Calculated properties

tetragonal Ag₃F₄ (space group I4̄2d) / r2SCAN / dE_g/dP -4.4 meV/GPa / calculated band-gap deformation potential dE_g/d ln V 0.25 eV / calculated direct-gap volume deformation potential a_V 0.57 eV / slope of ln(magnetic moment) vs. ln(volume) 0.05 / bulk modulus 57.6 GPa
Sr4Ni (space group Cmce) / r2SCAN+rVV10 / ε″ (interband, 0.5 eV) 67 / ε″ (interband, 0.75 eV) 46 / ε″ (interband, 1 eV) 28 / ε″ (interband, 1.25 eV) 21 / ε″ (interband, 1.5 eV) 14 / ε″ (interband, 2 eV) 8.4